tetragonal Pd2Zn2In in P4/mbm was studied in r²SCAN, where its plasma energy ħω_p equals 6.71 eV, its √⟨v_F²⟩ equals 9.21 ×10⁵ m/s, its electrical resistivity times electron MFP equals 10.9 ×10⁻¹⁶ Ω m², its lowest Drude plasma frequency equals 6.29 eV, its ωp,max equals 6.91 eV and its ρλ along the most favorable axis equals 10.3 ×10⁻¹⁶ Ω m².

Ca2Pd2Sn in C2/c was studied in r²SCAN, where its plasma energy ħω_p equals 3.41 eV, its √⟨v_F²⟩ equals 3.96 ×10⁵ m/s, its electrical resistivity times electron MFP equals 18.8 ×10⁻¹⁶ Ω m², its lowest Drude plasma frequency equals 2.68 eV, its ωp,max equals 4.46 eV and its ρλ along the most favorable axis equals 12.5 ×10⁻¹⁶ Ω m².

hexagonal Zr6PdIn2 in P-62m was studied in r²SCAN, where its plasma energy ħω_p equals 2.22 eV, its √⟨v_F²⟩ equals 2.14 ×10⁵ m/s, its electrical resistivity times electron MFP equals 23.8 ×10⁻¹⁶ Ω m², its lowest Drude plasma frequency equals 1.62 eV, its ωp,max equals 3.08 eV and its ρλ along the most favorable axis equals 14.0 ×10⁻¹⁶ Ω m².

Within r²SCAN, cubic LiRuIn2 in Fm-3m is found to have a plasma energy ħω_p of 6.08 eV, a √⟨v_F²⟩ of 7.01 ×10⁵ m/s and an electrical resistivity times electron MFP of 9.81 ×10⁻¹⁶ Ω m².

Within r²SCAN, tetragonal Sr2AgIn4Al3 in P-4m2 is found to have a plasma energy ħω_p of 4.17 eV, a √⟨v_F²⟩ of 7.53 ×10⁵ m/s, an electrical resistivity times electron MFP of 22.6 ×10⁻¹⁶ Ω m², a lowest Drude plasma frequency of 2.21 eV, an ωp,max of 4.86 eV and a ρλ along the most favorable axis of 17.1 ×10⁻¹⁶ Ω m².

Within r²SCAN, tetragonal La4Rh3Ga16 in P4/mmm is found to have a plasma energy ħω_p of 2.71 eV, a √⟨v_F²⟩ of 5.72 ×10⁵ m/s, an electrical resistivity times electron MFP of 40.1 ×10⁻¹⁶ Ω m², a lowest Drude plasma frequency of 1.86 eV, an ωp,max of 3.04 eV and a ρλ along the most favorable axis of 32.4 ×10⁻¹⁶ Ω m².

Within r²SCAN, rhombohedral Sr3Pd8Bi in R3m is found to have a plasma energy ħω_p of 2.34 eV, a √⟨v_F²⟩ of 2.70 ×10⁵ m/s, an electrical resistivity times electron MFP of 26.1 ×10⁻¹⁶ Ω m², a lowest Drude plasma frequency of 1.82 eV, an ωp,max of 2.57 eV and a ρλ along the most favorable axis of 22.2 ×10⁻¹⁶ Ω m².

cubic TbRh3C in Pm-3m was studied in r²SCAN, where its plasma energy ħω_p equals 2.20 eV, its √⟨v_F²⟩ equals 5.11 ×10⁵ m/s and its electrical resistivity times electron MFP equals 61.8 ×10⁻¹⁶ Ω m².

Within r2SCAN+rVV10, TlSe-type In0.5Ga0.5Se in I4/mcm is found to have a plasma energy ħω_p of 1.69 eV, a √⟨v_F²⟩ of 6.22 ×10⁵ m/s, an electrical resistivity times electron MFP of 120 ×10⁻¹⁶ Ω m², a lowest Drude plasma frequency of 1.35 eV, an ωp,max of 2.21 eV and a ρλ along the most favorable axis of 89.2 ×10⁻¹⁶ Ω m².

monoclinic Mg3GaBi2 in C2/m was studied in r2SCAN+rVV10, where its plasma energy ħω_p equals 4.04 eV, its √⟨v_F²⟩ equals 7.18 ×10⁵ m/s, its electrical resistivity times electron MFP equals 24.3 ×10⁻¹⁶ Ω m², its lowest Drude plasma frequency equals 3.10 eV, its ωp,max equals 4.72 eV and its ρλ along the most favorable axis equals 20.4 ×10⁻¹⁶ Ω m².

Within r²SCAN, rhombohedral Hf3Fe8Zn in R3m is found to have a plasma energy ħω_p of 2.83 eV, a √⟨v_F²⟩ of 2.28 ×10⁵ m/s, an electrical resistivity times electron MFP of 17.5 ×10⁻¹⁶ Ω m², a lowest Drude plasma frequency of 2.62 eV, an ωp,max of 2.93 eV and a ρλ along the most favorable axis of 16.2 ×10⁻¹⁶ Ω m².

Within r²SCAN, tetragonal Nb5MoSb2 in P-4m2 is found to have a plasma energy ħω_p of 3.25 eV, a √⟨v_F²⟩ of 4.41 ×10⁵ m/s, an electrical resistivity times electron MFP of 21.0 ×10⁻¹⁶ Ω m², a lowest Drude plasma frequency of 3.10 eV, an ωp,max of 3.53 eV and a ρλ along the most favorable axis of 18.1 ×10⁻¹⁶ Ω m².